Simulation summary

Task: estimate the HSE03 result for an Oᵢ (q = 0) center in Te₁₁Se [P1] (36-atom supercell).
Answer: calculated widest gap in the density of states around EF 0.662 eV and calculated highest occupied to lowest unoccupied eigenvalue gap 0.662 eV